{"compound": "Ba2CaScSb2", "space_group": "P-4m2, #115", "method": "DFT (r2SCAN)", "lowest optical phonon frequency at Γ (imaginary shown as negative) [1/cm]": 46.30}
{"compound": "Ba2InO3Br", "space_group": "P4/nmm, #129", "system": "under biaxial strain of +2% in the (001) plane", "method": "DFT (PBEsol)", "lowest optical phonon frequency at Γ (imaginary shown as negative) [1/cm]": 30.65, "one-third of the trace of the high-frequency dielectric tensor": 4.491, "n∞ (orientational average)": 2.119}